DFT results

scalar-relativistic Hartree-Fock predicts that the chromium–iridium neutral-atom pair in isolation (lowest-energy state found, zero impact parameter, as a function of c.m. collision energy) (remark: not checked against measurements; lacks spin-orbit coupling, which matters here) has a r_min at 3 eV of 1.939 Å, a r_min at 10 eV of 1.596 Å, a r_min at 30 eV of 1.322 Å and a r_min at 100 eV of 1.071 Å.
r2SCAN gives an O atom (bonded to 2 In and 2 Zn; 3.52 Å from the defect) at an O vacancy (charge +2; the missing O was bonded to 1 In, 2 Ga and 1 Zn; nearest metals Ga at 1.9 Å, Ga at 2.0 Å, Zn at 2.1 Å, In at 2.5 Å and Zn at 3.7 Å) in amorphous InGaZnO4 of low density (5.24 g/cm³) (remark: not checked against measurements; a learned potential made the glass; includes a lasting rearrangement of the glass; without the cell's charged background, about 0.2 eV higher per unit of positive charge; with the core hole its sign may differ) an O 1s binding energy shift without final-state effects, relative to the O average in the defect-free film of 0.32 eV and an initial-state oxygen 1s core-electron binding energy minus that of the same atom without the defect of 0.21 eV.
transition-state theory on r2SCAN+rVV10 predicts that the reaction [C2H2N3]* + Ru(tmm)(CO)3 → [C2H2N3]Ru(tmm)(CO)2* + CO (Ru(tmm)(CO)3 = tricarbonyl(trimethylenemethane)ruthenium) at a full inhibitor layer of 1,2,4-triazole (bound by triazole + OH* → C2H2N3* + H2O; 3.4 per nm²) on amorphous SiO2 film surface with an areal OH density of 4.1/nm² (1.45 nm² slab cell, gas phase at 10 Pa) (remark: not checked against measurements; an unconfirmed saddle; one patch of a glass that a learned potential made; the slab has a lower form; with estimated vibrations) has an activation energy for reaction out of the adsorbed state from the Arrhenius equation at 250 °C of 1.80 eV, a lg(A/s⁻¹) for the forward reaction of the adsorbed reactant, T = 250 °C of 11.9, a common logarithm of the forward reaction rate coefficient (per second, from the adsorbed state) at 250 °C of -5.4, a log10 kr (reverse reaction, kr in s⁻¹) at 250 °C of 4.5 and a log10 of the reactive uptake coefficient at 250 °C of -18.3.
RPBE//rev-vdW-DF2 gives an adlayer of ScCp on Sc/Si-terminated ScSi(010) (axes c < a < b) (supercell area of 1.16 nm²) (remark: not checked against measurements) a mean formation energy per adsorbate at 0.9 per nm², against Sc(s), CH4(g) and H2(g) of 5.86 eV, a mean formation energy per adsorbate at 3.4 per nm², against Sc(s), CH4(g) and H2(g) of 5.45 eV and a mean formation energy per adsorbate at 4.3 per nm², against Sc(s), CH4(g) and H2(g) of 5.66 eV.
detailed balance with unit sticking on rev-vdW-DF2 predicts that the Al(CH3)F2 adsorbate on W(110) (remark: this method missed its lab check on binding energies; some starts fell apart, so it may be short-lived) has a log10 of the desorption rate constant in s⁻¹ at 200 °C of -1.7, a log10 of the desorption rate constant in s⁻¹ at 300 °C of 1.6 and a log10 of the desorption rate constant in s⁻¹ at 400 °C of 3.8.
PBEsol gives wurtzite GaN with Zn on 12.5% of the cation sites and Ti on 12.5% of the cation sites (stress-free, one quasi-random Ga36Zn6Ti6N48 cell) (remark: not checked against measurements) a longitudinal sound velocity v33^D of 7.45 km/s.
r2SCAN molecular dynamics gives the recoil ejection of Si from the surface of adsorbate-free buckled-dimer Si(100)-p(2×2) surface (kick along the outward normal to the Si atom, which has 4 Si-Si bonds to the surface and lies 1.46 Å below the highest atom, 1.18 nm² cell at 0 K, one trajectory after a recoil of 10.49 eV) an atomic-sphere magnetic moment of the Si at t = 58.78 fs of 0.18 μ_B, an atomic-sphere magnetic moment of the Si at t = 72.53 fs of 0.42 μ_B, an atomic-sphere magnetic moment of the Si at t = 89.35 fs of 0.50 μ_B and an atomic-sphere magnetic moment of the Si at t = 109.74 fs of 0.55 μ_B.
r2SCAN-D4/SMD//B3LYP-D4 predicts that the aqueous cleavage of the Si-O bond of SiF3-OAs(OH)2 (a cluster model of arsenic-doped oxide) by HF with H3O⁺ (3 more waters included explicitly, 1 mol dm⁻³ etchant with its components already associated, proceeds associatively) (remark: this method missed its lab check) has a ΔG‡(25 °C, largest rise from reactants or any earlier minimum) of 27.9 kJ mol⁻¹ and a base-10 logarithm of the per-bond Eyring rate in s⁻¹ at 25 °C and a pre-associated etchant concentration of 1 mol L⁻¹ of 7.9.
r2SCAN predicts that Ni at the Σ5 (310)[001] symmetric tilt grain boundary in fcc Rh (one solute atom per 0.91 nm²) (remark: only its sign was checked against measurements) has a change in ideal work of separation per segregant atom, Rice-Wang thermodynamic model, segregant at its most favourable site on either fracture surface (negative if embrittling) of -0.25 eV and an areal change in separation energy caused by the solute, for the most favorable site on either fracture surface of -0.04 J/m^2.
DD-r2SCAN predicts that B on Al's site in wurtzite AlN (P63mc) (in its lowest form at each charge) (remark: not checked against measurements) has a V_rel (q = +1, EF = VBM) of -4.6 Å3, a relaxation volume at charge +1, Fermi level at the bottom of the conduction band of 2.4 Å3, a gradient of formation energy against tensile biaxial strain, (001) plane, charge +1, p-type limit (EF at VBM) of 172 meV/%, a rate of change of the formation energy with uniaxial-stress tensile strain along [100], q = +1, Fermi energy at the valence band edge, lowest value over orientations of 35 meV/% and an upper limit over orientations of the formation energy vs. tensile strain slope, uniaxial stress along [100], charge +1, Fermi energy at the valence band edge of 113 meV/%.
transition-state theory on optB88-vdW//r2SCAN+rVV10 predicts that the reaction O-H* + Ru(EtCp)2 → O-Ru(EtCp)* + EtCpH (Ru(EtCp)2 = bis(ethylcyclopentadienyl)ruthenium) at a full inhibitor layer of bis(dimethylamino)dimethylsilane (bound by SiMe2(NMe2)2 + H* → SiC4H12N* + C2H7N; 2.0 per nm²) on amorphous TiO2 film surface with an areal OH density of 4.1/nm² (1.46 nm² slab cell, gas phase at 10 Pa) (remark: not checked against measurements; one patch of a glass that a learned potential made; with estimated vibrations) has an Arrhenius activation energy for desorption of the gaseous product at 250 °C of 0.86 eV and a log10(k_des/s⁻¹) of the gaseous product at 250 °C of 10.0.
r2SCAN+rVV10 gives a surface Mo atom (bonded to H, O and 10 Mo; 1.1 Å below the adsorbate-free surface's top heavy atom) beside intact adsorbed SiH4 on Mo(110)-(2×1) with 0.5 ML of O in threefold hollow sites (surface coverage 0.89 nm⁻²) (remark: at best metastable, as a reacted form is lower) an interatomic distance between bonded Mo and H atoms of 1.98 Å, an interatomic distance between bonded Mo and O atoms of 2.09 Å, a shortest Mo–Mo bond of 2.61 Å and a longest Mo–Mo bond length of 3.22 Å.
HSE06 ΔSCF on r2SCAN+rVV10 geometries predicts that a Si atom (in C3H9Si; bonded to 3 C, and to N of the surface) of the adsorbed product of the step N-H* + SiMe3Cl → N-SiMe3* + HCl on NH2- and NH-covered beta-phase Si3N4(0001) (6.0 and 6.0 per nm², respectively) (surface coverage 0.67 nm⁻²) (remark: not checked against measurements; the product may have lower forms) has a Si 2p3/2 XPS chemical shift vs. Si bonded to 3 C and one Cl in gas-phase TMCS of -2.34 eV.
r2SCAN predicts that an In atom (bonded to 6 O; 3.86 Å from the defect) at an O vacancy holding one H (charge +1; as H on metal; the missing O was bonded to 3 In and 1 Zn; nearest metals Zn at 1.8 Å, In at 2.1 Å, In at 2.5 Å, In at 2.6 Å and Zn at 3.6 Å) in amorphous InGaZnO_x (In/Ga/Zn molar ratio 3/1/2) (remark: not checked against measurements; a learned potential made the glass; without the cell's charged background, about 0.2 eV higher per unit of positive charge; with the core hole its sign may differ) has an In 1s binding energy shift without final-state effects, relative to the In average in the defect-free film of -0.29 eV and an initial-state indium 1s core-electron binding energy minus that of the same atom without the defect of 0.17 eV.
LAK on r2SCAN geometries gives a Zn atom (bonded to 4 O at 1.84 to 2.05 Å) in amorphous InGaZnO_x (In/Ga/Zn molar ratio 1/1/2) (sample 6, generated by quenching, no defect introduced) (remark: such values missed their lab check; a learned potential made the glass) a ⁶⁷Zn quadrupole coupling constant (C_Q) of 26.8 MHz.
PBE0-D3(BJ) predicts that gaseous GaCl2Br has a dipole moment of 0.41 D, a HOMO eigenvalue of -9.01 eV, a calculated ΔE_HOMO-LUMO of 6.79 eV, a ZPVE of 9.2 kJ mol⁻¹, a standard absolute molar entropy, 298 K of 344 J/(mol K) and a harmonic vibrational frequency of the most intense IR band of 462 cm^-1.